Computed values

## C$_{2}$CdF$_{6}$O$_{6}$Se$_{2}$ (space group R-3)
HSE06+D3 results
volume: 15.7 A^3/atom

## CoLa$_{6}$Pd$_{2}$ (space group P-62m)
DFT-r2SCAN results
E$_{f}$: -0.31 eV atom⁻¹

## alpha-La$_{2}$S$_{3}$, (100) face
DFT-r2SCAN results
VBM depth below vacuum: 6.12 eV

## Co7PdSi16 (space group Fm-3m)
DFT-r2SCAN results
theoretical bandgap energy: 0.00 eV